r²SCAN+rVV10 predicts that MoOICl3 [P1] (remark: doubtful: the cell and its end members may not have kept one structure) has a ΔE_mix vs. I4 MoOCl₄ and I4 MoOI₄ of 8.677 meV per atom.